| crystal | symmetry | system | method | result |
|---|---|---|---|---|
| AlP | P63mc | on the lattice of AlAs | RPBE+D3 | G_VRH 44.07 GPa; Young's modulus (Voigt–Reuss–Hill average) 102.0 GPa; c11 113.2 GPa; c12 23.03 GPa; c13 11.53 GPa |
| NbFeSb | F-43m | - | PET-OMat-S (machine-learned potential) | G_VRH 88.30 GPa; Young's modulus (Voigt–Reuss–Hill average) 220.1 GPa; c11 310.0 GPa; c12 62.04 GPa; c44 70.16 GPa; Poisson's ratio (Hill) 0.246 |
| Fe4Co3Pd | P4/mmm, No. 123 | - | PET-OMat-S (machine-learned potential) | G_VRH 58.02 GPa; Young's modulus (Voigt–Reuss–Hill average) 156.5 GPa; c11 260.8 GPa; c12 87.08 GPa; c13 162.5 GPa; c33 212.5 GPa |
| HgZnSSe | P3m1, No. 156 | - | Stillinger-Weber (force field) | G_VRH 27.24 GPa; Young's modulus (Voigt–Reuss–Hill average) 72.17 GPa; c11 109.7 GPa; c12 52.36 GPa; c13 46.51 GPa; c33 108.4 GPa |
| niobium arsenide | I41md, No. 109 | - | PET-MAD-S 1.6 (machine-learned potential) | G_VRH 85.87 GPa; Young's modulus (Voigt–Reuss–Hill average) 217.4 GPa; c11 257.3 GPa; c12 134.4 GPa; c13 107.5 GPa; c33 198.2 GPa |
| Cs3NbAl2Ge3 | P-62m | - | PET-OMat-S (machine-learned potential) | G_VRH 13.88 GPa; Young's modulus (Voigt–Reuss–Hill average) 35.49 GPa; c11 66.70 GPa; c12 35.52 GPa; c13 5.19 GPa; c33 37.33 GPa |
| delafossite copper indium oxide | - | - | DFT (PBEsol) | G_VRH 37.06 GPa; Young's modulus (Voigt–Reuss–Hill average) 101.8 GPa; c11 178.1 GPa; c12 77.74 GPa; c13 109.1 GPa |
| ordered Sc0.75Ga0.25N | Pm-3m, No. 221 | lattice fixed to that of Sc3InN4 | PET-OMAD-S (machine-learned potential) | G_VRH 124.1 GPa; Young's modulus (Voigt–Reuss–Hill average) 294.4 GPa; c11 281.5 GPa; c12 93.54 GPa; c44 149.5 GPa; Poisson's ratio (Hill) 0.186 |
| Ba2RuNbO6 | P4/mmm | - | MACE-MPA-0 (machine-learned potential) | G_VRH 70.70 GPa; Young's modulus (Voigt–Reuss–Hill average) 184.1 GPa; Poisson's ratio (Hill) 0.302; isotropic aggregate VP 6.112 km s⁻¹; polycrystalline transverse sound velocity 3.254 km s⁻¹; elastic Debye temperature θD 448.7 K |
| MoAsBr | R3m, No. 160 | - | r2SCAN+rVV10 | G_VRH 32.30 GPa; Young's modulus (Voigt–Reuss–Hill average) 80.01 GPa; c11 157.3 GPa; c12 41.04 GPa; c13 18.19 GPa |
| ordered Sn0.125Ge0.875 | P3m1, No. 156 | - | DFT (PBEsol) | G_VRH 38.94 GPa; Young's modulus (Voigt–Reuss–Hill average) 96.69 GPa; c11 116.2 GPa; c12 39.55 GPa; c13 28.15 GPa; c33 137.3 GPa |
| Hf5CN4 | R-3m, No. 166 | - | PET-OMAD-S (machine-learned potential) | G_VRH 163.3 GPa; Young's modulus (Voigt–Reuss–Hill average) 404.6 GPa; c11 464.4 GPa; c12 137.7 GPa; c13 173.7 GPa; c33 424.3 GPa |